{"compound": "Ca₂TiPtO₆", "space_group": "C2/m", "method": "MACE-MPA-0+D3(BJ) (machine-learned potential)", "average volume per atom [Å^3/atom]": 11.3}
{"compound": "In2PSb", "space_group": "P-4m2", "method": "PBE+D4", "average volume per atom [Å^3/atom]": 30.3}